First-principles data

The recoil ejection of F from the surface of initially bare TiN(100), then modified (added F: 22.4 per nm²) (kick along the outward normal to the F atom, which has 1 F-Ti bond to the surface and is outermost, 0.71 nm² cell at 0 K) was studied in r²SCAN, where its F–Ti bond length to the surface before the recoil equals 1.76 Å, its q(F) of the kicked atom (Bader partitioning, before recoil) equals -0.57 e and its average QTAIM charge of the Ti atoms directly bonded to it before the impulse equals 2.06 e.